Computed values

transition-state theory on RPBE//r2SCAN+rVV10 gives the reaction O-H* + WF6 → O-WF5* + HF (first ligand exchange) on α-quartz SiO2(0001) with 9.7 geminal silanols per nm² (1.44 nm² cell) (remark: r2SCAN+rVV10 missed its lab check on barriers; a lower path may exist) a log10 of the number of barrier crossings per second per free site from the gas at 1 Torr and 100 °C of -22.8, a log10 of the number of barrier crossings per second per free site from the gas at 1 Torr and 200 °C of -18.0, a log10 of the number of barrier crossings per second per free site from the gas at 1 Torr and 300 °C of -14.7 and a log10 of the number of barrier crossings per second per free site from the gas at 1 Torr and 400 °C of -12.5.

LC-ωPBE-D3(BJ)/SMD//B3LYP-D4 predicts that aqueous-phase rupture of the Si–O linkage by H$_3$PO$_4$ in hafnium silicate modeled as the cluster SiF$_3$-OHf(OH)$_3$ (3 further explicit waters, etchant at 1 mol/L, associative path) (remark: this method missed its lab check; the metal has fewer neighbors than in many solids, so may react far more easily than its film; the metal may hold too few waters; forms with a further bridge, which can be much lower, were left out) has an overall free-energy barrier ΔG‡ (25 °C, largest climb from the reactants or any earlier minimum) of 60.8 kJ/mol and a common logarithm of the transition-state theory (TST) rate per bond per second in 1 molar etchant at 25 °C of 2.1.

optB88-vdW//rev-vdW-DF2 gives the reaction AlH3(N(CH3)3)* → AlH2(N(CH3)3)* + H* on Al-terminated γ-TiAl(110) precovered with 17.5 Al per nm² (1.37 nm² cell) (remark: the same calculation in rev-vdW-DF2 missed its lab check on clean surfaces' barriers) an activation barrier relative to the adsorbed reactant of 0.39 eV, an E$_{TS}$ − E(gas-phase reactant) of -0.91 eV and a transition-state energy relative to that on the clean surface, both referenced to the gas phase of 0.64 eV.

rev-vdW-DF2 predicts that the band of the bend of CH bonded to two C and three Mo (mixed with the bend of CH bonded to two C, Mo and Pt; the 2nd highest in wavenumber of 4 such; one mode per cell) at the reacting site after the step Pt(MeCp)Me3 → Pt(MeCp)Me2* + Me* on Mo(110) with no preadsorbed species (1.1 nm² cell) (remark: not checked against measurements; other bonds also changed, which the equation doesn't show; the product may have lower forms) has an infrared band strength per cell for out-of-plane polarisation of 0.8 km/mol.

r2SCAN+rVV10 predicts that a surface Zn atom (bonded to 3 O, and to N of the adsorbate; 1.4 Å below the adsorbate-free surface's top heavy atom; one of 2 alike) beside intact adsorbed N2H4 on hydroxyl-covered wurtzite-type ZnO(0001) bearing 5.6 bridge-bonded OH groups per square nanometer (coverage 0.92 per nm²) (remark: the slab has an unscreened polarization field; a bond of the surface opens) has a minimum Zn–O bond length of 1.94 Å, a maximum bond distance r$_{max}$(Zn–O) of 1.97 Å and a Zn–N bond length to the adsorbate of 2.13 Å.

r2SCAN gives InGaZnO4 (R3m) with Tl on 6.25% of the Zn sites (7.7×10²⁰ cm⁻³) (crystal with Ga and Zn in separate layers, periodic array of neutral dopants, at the undoped r2SCAN lattice, no spin-orbit coupling) (remark: the same calculation in HSE06 missed its lab check) a calculated ΔE$_g$ on doping (host-like band edges) of -0.130 eV.

r2SCAN ΔSCF gives C on Al's site next to Y on Al's site in α-Al2O3 (R-3c) (charge +1, atom: C with 3 O at 1.30 Å and 1 Y at 3.12 Å, part of the defect) (remark: such values missed their lab check; less sure, as charge may have moved towards the hole) a C 1s XPS chemical shift vs. C on the Al site (q = +1) of 0.05 eV and a core-hole screening contribution to the C 1s binding-energy shift with respect to substitutional C_Al with charge +1 of -0.01 eV.

HSE06 predicts that Al$_\text{Ga}$–Zn$_\text{Ga}$ in beta-gallium(III) oxide (C2/m, monoclinic) (charge 0, spin 1/2, on the Ga site with 4 O at a mean 1.84 Å and the Ga site with 6 O at a mean 2.00 Å, about C1 symmetry, nucleus: Al with 6 O at 1.87 to 1.99 Å, part of the defect, 1.96 Å from the atom with the most spin) (remark: the isotropic part lacks core polarization) has an isotropic ²⁷Al HFCC of -16.8 MHz and a ²⁷Al dipolar hyperfine coupling b (A$_∥$ = a$_{iso}$ + 2b) of 1.01 MHz.